Calculated properties

[r2SCAN molecular dynamics] one-layer MoS2 with 2.9 S atoms per nm² replaced by Cl, recoil ejection of Mo from the surface, kick along the outward normal to the Mo atom, which has 4 Mo-S and 2 Mo-Cl bonds to the surface and lies 1.90 Å below the highest atom, 1.40 nm² cell at 0 K, one trajectory after a recoil of 12.14 eV, the departing fragment being the kicked atoms with any ligands that hung on them, less any that have broken away: force pulling the departing fragment back (at 10.57 fs) = 9.47 eV/Å, force pulling the departing fragment back (at 24.7 fs) = 7.73 eV/Å, force pulling the departing fragment back (at 45.03 fs) = 1.48 eV/Å, force pulling the departing fragment back (at 69.27 fs) = 0.24 eV/Å, force pulling the departing fragment back (at 94.61 fs) = -0.61 eV/Å, force pulling the departing fragment back (at 115.48 fs) = 0.79 eV/Å
[r2SCAN molecular dynamics] rearranged form of amorphous InGaZnO4 with OH, then modified (added HF: 3.4 per nm²), recoil ejection of ZnF from the surface, kick along the outward normal to the group ZnF as a whole with ligands that it shared with its neighbours, which has 3 Zn-O and 1 F-Zn bonds to the surface and whose Zn lies 1.29 Å below the highest atom, 1.16 nm² cell at 0 K, one trajectory after a recoil of 8.927 eV, the departing fragment being the kicked atoms with any ligands that hung on them, less any that have broken away (remark: may be off, as the trajectory didn't conserve energy well; a learned potential made the glass): force pulling the departing fragment back (at 11.8 fs) = 1.92 eV/Å, force pulling the departing fragment back (at 23.8 fs) = 2.09 eV/Å, force pulling the departing fragment back (at 35.8 fs) = 2.55 eV/Å, force pulling the departing fragment back (at 50.8 fs) = 3.08 eV/Å, force pulling the departing fragment back (at 67.3 fs) = 3.27 eV/Å, force pulling the departing fragment back (at 88.3 fs) = 2.86 eV/Å
[r2SCAN molecular dynamics] surface of amorphous HfO2, initially bare, where 7.5 O per nm² are each replaced by 2 F, recoil ejection of HfF from the surface, 15.19 eV kick of the HfF group as a whole away from the surface along its normal, attached through 1 Hf-O and 5 Hf-F bonds, Hf 2.21 Å below the topmost atom, 1.19 nm² cell at 0 K, one trajectory, fragment = kicked atoms with any co-departing ligands, minus dropped ones (remark: may be off, as the trajectory didn't conserve energy well; a learned potential made the glass): force pulling the departing fragment back (at 14.75 fs) = 4.92 eV/Å, force pulling the departing fragment back (at 27.58 fs) = 6.36 eV/Å, force pulling the departing fragment back (at 46.87 fs) = 6.11 eV/Å, force pulling the departing fragment back (at 65.16 fs) = 1.80 eV/Å, force pulling the departing fragment back (at 87.57 fs) = 4.14 eV/Å, force pulling the departing fragment back (at 116.18 fs) = -1.85 eV/Å
[r2SCAN molecular dynamics] initially clean TiN(100) with 8.4/nm² of its N exchanged for O, recoil ejection of TiO3 from the surface, one trajectory at a recoil energy of 23.21 eV, collective outward-normal kick to TiO3 including bridging ligands, 2 Ti-N and 12 O-Ti surface bonds, Ti 0.36 Å below the highest atom, 0.71 nm² cell, 0 K, departing species defined as the kicked atoms and any ligands hanging on them, excluding any that split off: force pulling the departing fragment back (at 7.99 fs) = 6.25 eV/Å, force pulling the departing fragment back (at 16.32 fs) = 6.96 eV/Å, force pulling the departing fragment back (at 24.79 fs) = 7.82 eV/Å, force pulling the departing fragment back (at 34.92 fs) = 7.67 eV/Å, force pulling the departing fragment back (at 47.18 fs) = 4.78 eV/Å, force pulling the departing fragment back (at 60.99 fs) = 4.54 eV/Å